Computed values

crystal  symmetry  method  remark  E_form [eV atom⁻¹]
ordered Sc0.25In0.25Al0.5N  P2/m, No. 10  PBEsol  -  -1.07
cubic perovskite lead(II) zirconate  -  LDA  doubtful: it includes the strain energy of another functional's geometry  -2.72
LaInPb  I41md, No. 109  r²SCAN+rVV10  -  -0.51
Nb3Mo  Fm-3m, No. 225  MACE-MPA-0 (machine-learned potential)  -  -0.05
SrPbTi2O6  P4mm, No. 99  r2SCAN  -  -3.04
YScB2S6  R-3  PBEsol  -  -1.14
LiCrIrO4  P4322  PBE+U  -  -1.67
AlGaN2  P3m1  SevenNet-0 (machine-learned potential)  -  -0.99